Computed values

crystal & space group & theory & result \\
\hline
monoclinic C4H7I2NTe2 & #9 & DFT (r2SCAN) & lowest Γ-point phonon frequency excluding acoustic modes (imaginary reported as negative) 28.49 cm^-1; one-third of the trace of the high-frequency dielectric tensor 4.497; n_∞ (orientational average) 2.121 \\
Ba2MoO5 & I4mm & DFT (r2SCAN) & average volume per atom 18.3 Å3/atom \\